First-principles data

Within SOGGA, Hf<sub>4</sub>TiC<sub>2</sub>N<sub>3</sub> (space group Immm) is found to have a N(E) within ~0.4 eV of E<sub>F</sub> of 0.312 states/eV per atom.

a BaZrO<sub>3</sub>(10-10) slab (space group R-3c) (6.8 Å thin film) was studied in rigid-ion Morse (force field) (remark: doubtful), where its specific surface energy equals 2.34 J m⁻².

MnFeCo2As2 (space group Pmc21) was studied in PBEsol+SOC, where its N(E) within ~0.4 eV of E<sub>F</sub> equals 0.777 states/eV per atom, its max. atomic spin moment m<sub>s</sub> equals 3.157 Bohr magnetons and its largest magnitude of the atomic orbital moment μ<sub>L</sub> equals 0.061 Bohr magnetons.

TaWCo<sub>6</sub> (space group Pmm2) was studied in MACE-MPA-0 (machine-learned potential), where its average volume per atom equals 12.0 Å³/atom.

Within DFT (r2SCAN), a V<sub>3</sub>Mo(010) slab (space group Immm) (12.8 Å thin film) is found to have a N(E) within ~0.2 eV of E<sub>F</sub> of 1.364 states/eV per atom.

Within DFT (r2SCAN), Cu<sub>2</sub>CoBr<sub>4</sub> (space group I-42m) is found to have a calculated bandgap energy of 1.00 eV.

ZnHg<sub>3</sub>Te<sub>4</sub> (space group Pmn2<sub>1</sub>) was studied in DFT (PBEsol), where its ΔE<sub>f</sub> equals -0.20 eV per atom.

a MgZrNi<sub>2</sub>(110) slab (space group Fm-3m) (8.7 Å thin film) was studied in SevenNet-0 (machine-learned potential), where its specific surface energy equals 1.23 J m⁻².

K3NaAg2SbBi (space group Pm) was studied in DFT (PBEsol) (remark: doubtful), where its relative permittivity ε<sub>r</sub> (electronic contribution, averaged over directions) equals 9.297 and its static refractive index n(0) averaged over directions equals 3.049.

Within MACE-MPA-0 (machine-learned potential), ScIn<sub>2</sub>GaAl<sub>3</sub>N<sub>7</sub> (space group Cm) is found to have a ΔE<sub>f</sub> of -0.87 eV per atom.

Neutral antisite germanium on the tin sublattice (site 1 of 2) in Sn<sub>2</sub>Si<sub>6</sub>C<sub>7</sub>Ge (space group Cm) (32-atom cell, chemical potentials of the pure elements) was studied in WC (remark: doubtful: it includes the strain energy of another functional's geometry), where its ΔE<sub>f</sub> equals -1.14 eV.

Selenium-site tellurium (site 4 of 5) in a sheet of Ga<sub>6</sub>Se<sub>5</sub>S (on 1 of 15 sublattice sites) was studied in DFT (r2SCAN), where its unit cell dimension a equals 3.760 Å, its lattice constant b equals 19.53 Å, its vertical height h between the lowest and highest atoms equals 5.014 Å, its average of the 3 shortest interatomic distances from the doping site equals 2.626 Å and its per-atom area change ΔA/A<sub>0</sub> equals 0.956 %.

AuAg<sub>3</sub>In<sub>2</sub> (space group P3m1) was studied in DFT (PBEsol), where its N(E) within ~0.4 eV of E<sub>F</sub> equals 0.314 states/eV per atom.

A neutral missing tellurium atom (site 1 of 2) in La<sub>6</sub>GeP<sub>2</sub>Te<sub>3</sub> (space group P-1) (36-atom simulation cell) was studied in DFT (r2SCAN), where its N(E) within ~0.4 eV of E<sub>F</sub> equals 0.457 states/eV per atom.

Within DFT (LDA), MgNi<sub>4</sub>Sb (space group F-43m) is found to have a N(E) within ~0.4 eV of E<sub>F</sub> of 1.017 states/eV per atom.

The (100) surface of TiGeO4 (space group I-4m2) (3.7 Å film) was studied in DFT (LDA), where its ionization potential (IP) equals 8.36 eV.

Neutral antisite palladium on the vanadium sublattice (next to 4 Pd and 4 V) in V<sub>2</sub>Pd (space group P4/nmm) (24-atom simulation cell) was studied in hybrid DFT (HSE06), where its N(E) within ~0.4 eV of E<sub>F</sub> equals 0.621 states/eV per atom.

Within DFT (r2SCAN), a neutral P interstitial in B4P2AsSb (space group P-4m2) (32-atom cell) is found to have a maximum displacement of a host atom from its unrelaxed position of 0.925 Å.

A neutral Cr vacancy in CrAsSe (space group Pca21) (24-atom cell) was studied in AM05, where its total spin moment per cell equals 18 Bohr magnetons and its max. atomic spin moment m<sub>s</sub> equals 2.967 Bohr magnetons.

CuAgGa2Se4 (space group I-4) was studied in hybrid DFT (HSE06), where its density ρ equals 5.522 g/cc, its average nearest-neighbor distance equals 2.454 Å, its unit cell dimension a equals 5.815 Å, its c-axis lattice parameter equals 11.15 Å, its average distance from Cu to its 4 nearest neighbors equals 2.463 Å and its average distance from Ag to its 4 nearest neighbors equals 2.626 Å.

Mn6Rh5Pd (space group Cmmm) was studied in MACE-MPA-0 (machine-learned potential), where its bulk modulus B<sub>0</sub> equals 183 GPa.

Within PBEsol+D3(BJ), In<sub>8</sub>P<sub>3</sub>Sb<sub>5</sub> (space group R3m) is found to have a calculated HOMO-LUMO energy gap ΔE<sub>HL</sub> of 0.000 eV.

Within hybrid DFT (HSE06), Sr<sub>6</sub>Pt<sub>2</sub>Au (space group P-31m) (remark: doubtful: it includes the strain energy of another functional's geometry) is found to have a ΔE<sub>f</sub> of -0.63 eV per atom.

Within DFT (LDA), Zr5C3N2 (space group R-3m) is found to have a N(E) within ~0.4 eV of E<sub>F</sub> of 0.235 states/eV per atom.

Within PET-OMat-S (machine-learned potential), a neutral missing antimony atom (site 1 of 3) in MgLa<sub>2</sub>Ni<sub>3</sub>Sb<sub>4</sub> (space group P-4m2) (30-atom cell, chemical potentials of the pure elements) is found to have a ΔE<sub>f</sub> of 1.17 eV.

HgZnSe<sub>2</sub> (space group P3m1) was studied in SCAN0, where its calculated largest spacing between adjacent energy levels near the Fermi level equals 1.211 eV and its calculated HOMO-LUMO energy gap ΔE<sub>HL</sub> equals 1.211 eV.

Within DFT (PBEsol), a Co<sub>2</sub>AlSi(110) slab (space group Fm-3m) (3.9 Å thin film) is found to have a net magnetization of 0.00 μB per atom.

A (100)-oriented film of IrNi<sub>3</sub>B<sub>2</sub> (thickness ≈ 11 Å, indexed as {111} in the underlying cubic cell) was studied in DFT (r2SCAN), where its N(E) within ~0.2 eV of E<sub>F</sub> equals 0.485 states/eV per atom.

Sc3PtGa2Al3 (space group P-62m) was studied in MACE-MPA-0 (machine-learned potential), where its average volume per atom equals 17.9 Å³/atom.

NiCu3Al4 (space group Cmmm) was studied in DFT (r2SCAN) (remark: doubtful: the k-mesh, or the interpolation on it, may be too coarse), where its unit cell dimension a equals 5.959 Å, its lattice constant b equals 11.61 Å and its c-axis lattice parameter equals 2.899 Å.

CsYbI<sub>3</sub> (space group Pnma) was studied in MACE-MPA-0 (machine-learned potential), where its average volume per atom equals 46.8 Å³/atom.

Within vdW-DF3-opt2, gold-site copper in NiAu<sub>2</sub>In (space group P4/mmm) (on 1 of 16 sublattice sites) is found to have a N(E) within ~0.4 eV of E<sub>F</sub> of 0.470 states/eV per atom.